- Cs2IF [P4/nmm], (001) surface plane: DFT-r2SCAN E_vac − E_VBM 5.27 eV
- NiVTeS3 [P2/m]: r²SCAN+rVV10 density 4.78 g/cm³, energy relative to competing phases 44 meV/atom, cohesion energy 4.28 eV atom⁻¹, total DOS at the Fermi energy 0.17 per eV per atom
- Re5Os4B [P63/mmc]: DFT-r2SCAN density 20.85 g/cm³, energy relative to competing phases 94 meV/atom, cohesion energy 7.59 eV atom⁻¹, total DOS at the Fermi energy 0.61 per eV per atom
- ScPdAuGa [F-43m], (331) surface plane: DFT-r2SCAN surface energy per unit area 1.19 J m⁻²
- LiFeSi2O6 [C2], start: r²SCAN: spin-polarised G0W0@r²SCAN (with r²SCAN+U's spin-orbit coupling added) G0W0 quasiparticle band gap including spin-orbit coupling (r2SCAN starting point) 5.40 eV, CBM exchange splitting Δ_ex (G₀W₀/r²SCAN + SOC) 0.00 eV, energy of the lowest unoccupied d level above the conduction band minimum (G0W0 on r2SCAN, with SOC) 0.00 eV
- Ag2Th2N2TeSe [R3m], (11-20) surface plane: DFT-r2SCAN surface energy per unit area 0.64 J m⁻²
- BiScIrO6 [P-6c2]: r²SCAN+rVV10 (remark: the magnetic order is undecided) largest atom-resolved magnetic moment 1.04 μB, μ_0M 0.00 T
- AgGaS2 [P3m1]: DFT-r2SCAN net magnetization 0.00 Bohr magnetons per atom
- SrCaSc2O5 [P212121]: DFT-r2SCAN net magnetization 0.00 Bohr magnetons per atom
- NH4CuF3 [Fdd2]: r²SCAN+rVV10 formation energy -1.25 eV atom⁻¹
- Bi4B18SeS17 [P1]: r²SCAN+rVV10 net magnetization 0.00 Bohr magnetons per atom
- SrHgS2 [R-3m]: r²SCAN+rVV10 relative energy of the chalcopyrite phase 74 meV/atom
- Ni4Co4RhS8 [F-43m], double counting: fixed, bands: r2scan, kelvin: 600: r²SCAN+DMFT at 600 K with a fixed double counting, paramagnetic paramagnetic DMFT band gap 0.0 eV, mass enhancement m*/m from DFT+DMFT 1.30, DMFT long-time local moment along one axis in the paramagnetic state, maximum over sites 0.20 μB, maximum DMFT instantaneous local moment √⟨m_z²⟩ 1.45 μB
- CoPd7Ga4 [P21/m]: DFT-r2SCAN G 52 GPa, Young's modulus (Y) 140 GPa
- Cr5Ge [P-3m1]: DFT-r2SCAN density 6.76 g/cm³, energy relative to competing phases 25 meV/atom, cohesion energy 3.53 eV atom⁻¹, total DOS at the Fermi energy 0.27 per eV per atom
- Hf2TiO6 [C2/c], no spin: DFT-r2SCAN theoretical minimum direct band gap 3.88 eV
- H-phase Ti2AlN, (20-21) surface plane: DFT-r2SCAN surface energy per unit area 2.00 J m⁻²
- W3Mo3Co4Be2C2 [F-43m]: DFT-r2SCAN volume per atom 11.7 A^3/atom
- tetragonal Cr5Si3, (112) surface plane: DFT-r2SCAN E_vac − E_F 4.08 eV
- NbCoP2 [P-3m1]: r²SCAN+rVV10 theoretical bandgap 0.00 eV
- CuCo2O4 [I41/amd]: DFT-r2SCAN E(lowest collinear) − E(spin spiral) 1.3 meV per magnetic atom, spin-spiral rotation angle per unit length 342 ° per nm, real-space periodicity of the spiral magnetic order 11 Å, canting angle from collinear alignment of the spin spiral's closest spins that rotate relative to each other 65 deg
- Rb3AsSe4 [Pnma], (111) surface plane: DFT-r2SCAN surface energy per unit area 0.20 J m⁻²
- 2H-MoSe2 [P63/mmc]: r²SCAN+rVV10 energy per unit area required to peel a layer from the bulk 23.1 meV/Å^2, monolayer ionization potential 5.59 eV, net magnetic moment per unit area of a freestanding monolayer 0 μB per nm², theoretical ΔE (lowest direct gap − fundamental gap, free-standing 1L) 0.00 eV, theoretical bandgap difference ΔE_g (isolated layer minus bulk crystal) 0.58 eV
- Sn2Sb2Te5 [P-3m1], start: HSE06: G0W0@HSE06 with spin-orbit coupling G0W0 class margin 0.21 eV, signed inversion gap at the G0W0 level (negative when bands are inverted) 0.21 eV